ruthenium silver gold oxide RuAgAuO5 (Imm2) by vdW-DF-cx (remark: doubtful: it includes the strain energy of another functional's geometry) → energy of mixing from RuAg2O5 and RuAu2O5 in the I4mm structure -45.98 meV/atom